First-principles data

## gas-phase dissociation CuCl(C2Me2) → Cu(C2Me2) + Cl, C2Me2: 2-butyne
B2GP-PLYP-D3(BJ)//ωB97X-D3(BJ) results
remark: not checked against measurements
BDE at 0 K: 5.09 eV

## gas-phase atomization of SI to S + I
B2GP-PLYP-D3(BJ)//ωB97X-D3(BJ) results
remark: not checked against measurements
BDE at 0 K: 2.10 eV

## gas-phase atomization of SrI to Sr + I
CCSD(T)//ωB97X-D3(BJ) results
remark: not checked against measurements; the neutral has a lower form
BDE at 0 K: 2.76 eV

## gas-phase dissociation AlMe2I → AlMe2 + I
r²SCAN-D4//ωB97X-D3(BJ) results
remark: not checked against measurements
BDE at 0 K: 3.70 eV

## the gas-phase dissociation Ga(SiCl3)Cl2 → GaCl2 + SiCl3
ωB97M-V//ωB97X-D3(BJ) results
remark: not checked against measurements
BDE at 0 K: 2.87 eV

## the gas-phase dissociation VBr4 → VBr3 + Br
B2GP-PLYP-D3(BJ)//ωB97X-D3(BJ) results
remark: not checked against measurements; an electronic state is unsure
BDE at 0 K: 3.05 eV

## gas-phase bond fission of YCl3(AsH3) yielding YCl2(AsH3) + Cl
B2GP-PLYP-D3(BJ)//ωB97X-D3(BJ) results
remark: not checked against measurements
BDE at 0 K: 5.74 eV

## the gas-phase dissociation Ru(CO)3(thf) → Ru(CO)3 + THF, thf: tetrahydrofuran
B2GP-PLYP-D3(BJ)//ωB97X-D3(BJ) results
remark: not checked against measurements
BDE at 0 K: 1.44 eV

## the gas-phase dissociation HfCl(NH2) → Hf(NH2) + Cl
r²SCAN-D4//ωB97X-D3(BJ) results
remark: not checked against measurements; the spin-orbit correction may lower a closed shell slightly too much
BDE at 0 K: 5.31 eV

## gas-phase bond fission of WHF5 yielding WHF4 + F
ωB97M-V//ωB97X-D3(BJ) results
remark: not checked against measurements
BDE at 0 K: 4.22 eV

## gas-phase bond fission of SiH2(OH) yielding SiH(OH) + H
B2GP-PLYP-D3(BJ)//ωB97X-D3(BJ) results
remark: not checked against measurements
BDE at 0 K: 2.37 eV

## the gas-phase dissociation HfMe3 → HfMe2 + CH3
r²SCAN-D4//ωB97X-D3(BJ) results
remark: not checked against measurements; the spin-orbit correction may lower a closed shell slightly too much
BDE at 0 K: 3.11 eV

## gas-phase dissociation AlCl2(OtBu) → AlCl2 + OtBu
r²SCAN-D4//ωB97X-D3(BJ) results
remark: not checked against measurements
BDE at 0 K: 4.66 eV

## gas-phase dissociation AlMe2(OPh) → AlMe(OPh) + CH3
PBE0-D3(BJ)//ωB97X-D3(BJ) results
remark: not checked against measurements
BDE at 0 K: 3.41 eV

## the gas-phase dissociation MoCpH → MoH + Cp
r²SCAN-D4//ωB97X-D3(BJ) results
remark: not checked against measurements; a ground state's spin is unsure
BDE at 0 K: 2.77 eV

## gas-phase bond fission of BCl2(OH) yielding BCl(OH) + Cl
ωB97M-V//ωB97X-D3(BJ) results
remark: not checked against measurements
BDE at 0 K: 5.22 eV

## gas-phase bond fission of GeH3 yielding GeH2 + H
PBE0-D3(BJ)//ωB97X-D3(BJ) results
remark: not checked against measurements
BDE at 0 K: 2.45 eV

## dissociation of gaseous GaH2(AsH3) into GaH2 and AsH3
ωB97M-V//ωB97X-D3(BJ) results
remark: not checked against measurements
BDE at 0 K: 0.28 eV

## gas-phase dissociation GeHMeCl2 → GeHMeCl + Cl
CCSD(T)//ωB97X-D3(BJ) results
remark: not checked against measurements
BDE at 0 K: 4.21 eV

## the gas-phase dissociation InMe(dmae) → InMe + dmae, dmae: 2-dimethylaminoethoxo
ωB97M-V//ωB97X-D3(BJ) results
remark: not checked against measurements
BDE at 0 K: 2.38 eV

## gas-phase bond fission of BCl2(AsH3) yielding BCl(AsH3) + Cl
PBE0-D3(BJ)//ωB97X-D3(BJ) results
remark: not checked against measurements; a ligand is only loosely held, with no true bond
BDE at 0 K: 4.24 eV

## the gas-phase dissociation InBr3(C2H4) → InBr3 + C2H4
B2GP-PLYP-D3(BJ)//ωB97X-D3(BJ) results
remark: not checked against measurements
BDE at 0 K: 0.54 eV

## the gas-phase dissociation TeI3 → TeI2 + I
r²SCAN-D4//ωB97X-D3(BJ) results
remark: not checked against measurements
BDE at 0 K: 0.91 eV

## gas-phase dissociation SiMe2(OH)2 → SiMe2(OH) + OH
r²SCAN-D4//ωB97X-D3(BJ) results
remark: not checked against measurements
BDE at 0 K: 5.50 eV